Computed values

Compound, Symmetry, Case, Theory, Remark, Core-level Zn 2p binding-energy shift (relative to the perfect crystal) [eV], Initial-state part of the Zn 2p shift (relative to the perfect crystal) [eV], Final-state (screening) part of the Zn 2p shift (relative to the perfect crystal) [eV]
wurtzite zinc monoxide, P63mc, "defect pair of a lithium dopant on a zinc site and a sulfur dopant on an oxygen site, charge -1, atom: Zn with 3 O at 1.97 to 1.98 Å and 1 S at 2.23 Å, 2.2 Å from the defect", r²SCAN ΔSCF, "such values missed their lab check, which had only other elements", -0.34, -0.01, -0.33